Computed values

Task: estimate the PBE result for orthorhombic HfPtGe2 (No. 31).
Answer: average volume per atom 18 Å^3/atom